{"formula": "ScAsO₄·H₂O", "sg": "C2/c", "xc": "DD-r2SCANH with spin-orbit coupling", "DD-r2SCANH minimum direct gap minus fundamental gap [eV]": 0.00}
{"formula": "Al₃N₅TiZn", "sg": "R3m", "xc": "HSE06", "magnetic moment per atom [μ_B/atom]": 0.00}
{"formula": "PdSbZr", "sg": "Pnma", "xc": "r2SCAN+rVV10", "magnetic moment per atom [μ_B/atom]": 0.00}
{"formula": "NaScSi2O6", "sg": "Pbcn", "xc": "r2SCAN", "ε∞ (r2SCAN)": 2.96}
{"formula": "Cu3Au-type Au₃Li", "xc": "r2SCAN", "calculated density [g/cm^3]": 15.15, "E_hull (compound itself excluded from the hull) [meV/atom]": -29, "density of states at the Fermi level [per eV per atom]": 0.28}
{"formula": "CdCl₂OPb", "sg": "C2/m", "xc": "HSE06", "computed lowest direct bandgap [eV]": 3.80}
{"formula": "Sc₂Se₃", "sg": "Fddd", "xc": "r2SCAN", "computed electronic band gap [eV]": 0.98, "lab value": "band gap 2.13 eV"}
{"formula": "CdNiO₄V", "sg": "Imma", "case": "transition: Curie", "xc": "r2SCAN fit to orders, Monte Carlo", "Curie temperature from energy mapping [K]": 60}